DFT results

Formula & Symmetry & System & Functional & Remark & Isotropic ¹⁷O hyperfine constant A$_{iso}$ [MHz] & Anisotropic part b of the ¹⁷O hyperfine interaction (A∥ = a$_{iso}$ + 2b) [MHz] & ¹⁷O NQCC [MHz] & Voronoi atomic spin population ρ [electrons] \\
\hline
α-quartz SiO2 & P3221 & C on Si's site next to a vacancy of O, charge +1, spin 1/2, about C1 symmetry, nucleus: O with 1 C at 1.28 Å and 1 Si at 1.71 Å, 4.05 Å from the atom with the most spin & PBEsol on HSE06 geometries & this charge is never the stable one & -5.08 & -0.52 & -8.74 & 0.010 \\